Calculated properties

| Formula | Space group | Case | Method | Remark | Substitutional energy [eV] |
|---|---|---|---|---|---|
| CoLa2Ba | R3m | gold at the cobalt position, on 1 of 7 sublattice sites | r²SCAN | - | -1.75 |
| RhNb3 | Pm-3n | tin at the rhodium position, on 1 of 8 sublattice sites | r²SCAN+SOC | - | 0.75 |
| AlCuPt2 | P4/mmm | calcium at the platinum position, on 1 of 16 sublattice sites | r²SCAN | - | 1.94 |
| TaV2SnS8 | P2/m | Ga substituting for V (site 2 of 2), 1 in 4 | r²SCAN+D3(BJ)-ATM | doubtful: it includes the strain energy of another functional's geometry | 1.74 |